HSE06 gives Ti<sub>4</sub>TaC<sub>5</sub> (space group I4/m, no. 87) (at p = 15 GPa) an average volume per atom of 10 A^3/atom.
r2SCAN predicts that Ni3Sb4 (space group C2/m) (at 5 GPa) has an average volume per atom of 18 A^3/atom.
HSE06 gives YRh<sub>2</sub>B<sub>2</sub>C (space group I4/mmm, no. 139) an average volume per atom of 12 A^3/atom.
PET-OMat-S (machine-learned potential) predicts that Ni<sub>3</sub>PdPt<sub>4</sub>Pb<sub>4</sub> (space group I4mm, no. 107) (-1.5% equibiaxial strain in (100)) has an average volume per atom of 18 A^3/atom.
PET-OMat-S (machine-learned potential) predicts that ScAgHfSe<sub>4</sub> (space group Imma, no. 74) has an average volume per atom of 25 A^3/atom.
r2SCAN predicts that SrRu<sub>2</sub>Ga<sub>2</sub> (space group I4/mmm, no. 139) has an average volume per atom of 19 A^3/atom.
PET-OMat-S (machine-learned potential) gives Li<sub>2</sub>SnGeSe<sub>4</sub> (space group I-42m, no. 121) an average volume per atom of 24 A^3/atom.
rMS-RPBEl predicts that YPt<sub>2</sub>Si (space group P6<sub>3</sub>/mmc, no. 194) has an average volume per atom of 18 A^3/atom.
SevenNet-0 (machine-learned potential) predicts that Fe<sub>6</sub>CN<sub>2</sub> (space group P-31m, no. 162) (at p = 10 GPa) has an average volume per atom of 9 A^3/atom.
PET-OMat-S (machine-learned potential) gives TiMnPdCd (space group Pmmm, no. 47) (+0.75% equibiaxial strain in (010)) (remark: doubtful: it relaxed to a cell whose proportions differ from the given one's by over 8%) an average volume per atom of 16 A^3/atom.
HSE06+D3(BJ) predicts that Hf<sub>4</sub>Au<sub>4</sub>BiSb<sub>3</sub> (space group Fmm2, no. 42) has an average volume per atom of 22 A^3/atom.
r2SCAN gives Bi2RuNiO6 (space group P4/mmm) an average volume per atom of 12 A^3/atom.